With r2SCAN, we obtain for ZnAl6SnN8 (#111) a lowest optical phonon at the zone centre (negative if imaginary) of 153.1 cm⁻¹, a mean lattice thermal conductivity at 300 K of 61.05 W/(m K), a lattice thermal conductivity across the c axis at 300 K of 64.79 W/(m K), a lattice thermal conductivity along the c axis at 300 K of 53.56 W/(m K) and a mean lattice thermal conductivity at 300 K with a single isotope of each element of 66.15 W/(m K).